Calculated properties

r²SCAN gives the (100) surface of Sr2TeH2 [I4/mmm] (12.3 Å film) a surface energy σ of 0.9 J/m^2.

GGA-PBEsol predicts that Ba₂PoMnO₆ [Fm-3m] (remark: not the ground state) has a total magnetic moment per atom of 0.3 μ_B/atom.

r²SCAN gives Ba2ScBiO2Te3 [Cm] a volume of 29 Å³ per atom.

HSE12s+SOC gives the (010) surface plane of Au₃GaSn [P2₁/m] (t_film = 6.3 Å) (remark: doubtful: it includes the strain energy of another functional's geometry) a surface energy σ of 0.7 J/m^2.

PBE0-1/3 gives a neutral Al-site vacancy (VAl) (site 1 of 2) in barium thioaluminate [P4/nbm] (cell size N_atoms = 28) a calculated ε(lowest unoccupied) − ε(highest occupied) of 2.145 eV, a net spin magnetization integrated over the cell of 1 Bohr magnetons and a largest local spin magnetic moment μ_spin of 0.326 Bohr magnetons.

r²SCAN predicts that the (010) surface plane of YIrGe [Pnma] (t_film = 6.4 Å) has a calculated band gap of 0.0 eV.

r²SCAN predicts that a neutral O-site vacancy (VO) in Ti₃IrO [I4/mcm] (cell size N_atoms = 30) has an average outward displacement of the defect's nearest neighbors of -0.020 Å and a displacement d_max of the most displaced host atom of 0.025 Å.

GGA-PBEsol gives the (010) surface of VW2Si6 [Immm] (7.8 Å film) a work function φ of 4.4 eV.